Compound & Symmetry & System & Functional & Remark & Result \\
\hline
BiInAg & F-43m, no. 216 & (1 1 0) facet, 4.8 Å film & PBEsol+D3(BJ) & doubtful & density of states within about 0.2 eV of the Fermi level 0.568 states/eV per atom \\
Cd$_3$O$_2$S & Cc, no. 9 & - & HSE06 & - & energy of formation -0.9 eV/atom \\
Mg5Ni & P-62m & neutral Mg-on-Ni antisite, 36-atom cell & SCAN & - & density of states within about 0.4 eV of the Fermi level 0.387 states/eV per atom \\
Cs5CuBi2 & R-3m & (11-20) surface, 12.9 Å film & HSE06 & - & surface energy 0.2 J/m2 \\
LuCd & - & (110) film, about 13 Å thick, with Hg for the outermost Cd & HSE06 & - & calculated band gap 0.0 eV \\
MnAl2 & Fddd & (010) surface, 9.8 Å film & LDA & - & net moment 0.6 μB/atom \\
orthorhombic Zr₂Pt₂AlBi & #43 & - & r2SCAN+rVV10 & - & calculated widest gap near the Fermi level 1.106 eV; calculated gap between filled and empty levels 1.106 eV \\
Zr2Ti6Si7Ge & Cm & neutral Ti vacancy (site 4 of 5), 32-atom cell & r2SCAN+SOC & - & density of states within about 0.4 eV of the Fermi level 0.425 states/eV per atom \\